Computed values

Crystal; Space group; Functional; max. atomic spin moment m_s [Bohr magnetons]
Fe₂BiNbO₆; R3, no. 146; HLE17; 3.633